DFT results

| compound | symmetry | case | functional | remark | surface energy σ [J m⁻²] |
|---|---|---|---|---|---|
| zirconium monogermanide (ZrGe) | Pnma, no. 62 | (001) face, slab thickness = 13.4 Å | HSEsol | doubtful: it includes the strain energy of another functional's geometry | 1.65 |
| (100) Al<sub>2</sub>Ag<sub>2</sub>Ba surface | I4/mmm, no. 139 | slab thickness = 4.4 Å | GGA-PBEsol | - | 0.88 |
| (10-11) Mo<sub>2</sub>W<sub>2</sub>Ta surface | R-3m, no. 166 | slab thickness = 11.2 Å | HISS | doubtful: it includes the strain energy of another functional's geometry | 4.23 |
| (101) Cr<sub>2</sub>LaP<sub>2</sub> surface | I4/mmm, no. 139 | slab thickness = 7.1 Å | r2SCAN+SOC | doubtful: it includes the strain energy of another functional's geometry | 1.28 |
| (100) ZnPd<sub>6</sub>Si surface | I4/mmm, no. 139 | slab thickness = 6.1 Å | PET-OMat-S (machine-learned potential) | - | 1.23 |
| (100) Bi<sub>2</sub>Sr<sub>4</sub>O surface | I4mm, no. 107 | slab thickness = 12.4 Å | MACE-MPA-0 (machine-learned potential) | doubtful | 0.57 |
| (010) ZnHgS<sub>2</sub> surface | Pna2<sub>1</sub>, no. 33 | slab thickness = 4.0 Å | r2SCAN+SOC | doubtful: it includes the strain energy of another functional's geometry | 0.28 |
| Ti2MoCu | Fm-3m | (110) surface, 6.5 Å film | GGA-PBEsol | - | 2.31 |
| (11-20) NiRu<sub>2</sub>Mo<sub>3</sub> surface | P-6m2, no. 187 | slab thickness = 5.4 Å | GGA-PBEsol | - | 2.90 |
| LuLaO2 | R-3m | (11-20) surface, 6.7 Å film | SG4 | doubtful: it includes the strain energy of another functional's geometry | 1.55 |
| CrFeSb4 | P2/m | (110) surface, 11.1 Å film | HSE | doubtful: it includes the strain energy of another functional's geometry | 0.35 |
| Cd2Hg2STe3 | R3m | (11-20) surface, 9.0 Å film | HSE | doubtful: it includes the strain energy of another functional's geometry | 0.13 |
| (100) Ga<sub>2</sub>Ti<sub>2</sub>Mg surface | P4/mbm, no. 127 | slab thickness = 10.4 Å | LDA | doubtful: it includes the strain energy of another functional's geometry | 2.03 |
| (010) Mo<sub>3</sub>Nb<sub>2</sub>Ti surface | Amm2, no. 38 | slab thickness = 9.1 Å | PET-MAD-S 1.6 (machine-learned potential) | - | 2.56 |
| (100) AuSrP surface | Cmc2<sub>1</sub>, no. 36 | slab thickness = 12.0 Å | r²SCAN | - | 0.48 |
| CeTeCl | P4/nmm | (001) surface, 8.1 Å film | PET-OMat-S (machine-learned potential) | - | 0.33 |
| LaRu2GeP | I4mm | (100) surface, 4.1 Å film | r²SCAN | - | 1.80 |
| TiRhGe | P63/mmc | (10-10) surface, 11.2 Å film | GGA-PBEsol | - | 2.11 |
| (110) SnCuRhMg surface | F-43m, no. 216 | slab thickness = 11.1 Å | r²SCAN | - | 1.00 |
| KRhSe2 | P-3m1 | (10-10) surface, 6.6 Å film | r²SCAN | - | 0.57 |
| (110) InLa<sub>8</sub>Mg<sub>2</sub> surface | C2/m, no. 12 | slab thickness = 10.4 Å | r2SCAN+SOC | - | 0.87 |
| Sc2CrH6 | Fm-3m | (111) surface, 3.7 Å film | LDA | doubtful: it includes the strain energy of another functional's geometry | 1.19 |
| (11-20) NiCo<sub>2</sub>Ru surface | P-6m2, no. 187 | slab thickness = 5.1 Å | HSE | doubtful: it includes the strain energy of another functional's geometry | 1.87 |
| (10-11) AlYSi<sub>2</sub> surface | P-3m1, no. 164 | slab thickness = 10.1 Å | HSE | doubtful: it includes the strain energy of another functional's geometry | 1.47 |